Calculated properties

Within DFT-PBE, an Ag dopant on a Cu site (Ag_Cu) in CuAlSiSe4 (C2) (1/6 substitution) is found to have a substitution energy of 0.27 eV.
Bi substituting for Mo (site 2 of 2) in MoN (P63/mmc) (1 in 16) was studied in MACE-MPA-0 (machine-learned potential), where its substitution energy equals 5.10 eV.
A S dopant on a P site (S_P) (site 4 of 5) in Ga3Al2P5 (Cm) (1/15 substitution) was studied in MACE-MPA-0 (machine-learned potential), where its substitution energy equals -0.26 eV.
Within DFT-PBE, a Se dopant on an As site (Se_As) (site 6 of 7) in Ga4Al3As7 (P1) (1/14 substitution) (remark: doubtful: it includes the strain energy of another functional's geometry) is found to have a substitution energy of 0.38 eV.
Within DFT (r2SCAN), a Cd dopant on an Ag site (Cd_Ag) in LaAg2 (Imma) (1/16 substitution) is found to have a substitution energy of -0.14 eV.
A Sn dopant on a Fe site (Sn_Fe) (site 1 of 2) in BiFe2AlO6 (R3) (1/8 substitution) was studied in DFT-PBE, where its substitution energy equals -0.28 eV.
An In dopant on a Ti site (In_Ti) in SnTiS4 (P-3m1) (1/4 substitution) was studied in PBE+D3(BJ), where its substitution energy equals 3.35 eV.
Within PET-OMat-S (machine-learned potential), a Co dopant on an Ir site (Co_Ir) in Ti2Ru2IrRhAl2 (I4mm) (1/4 substitution) is found to have a substitution energy of 1.01 eV.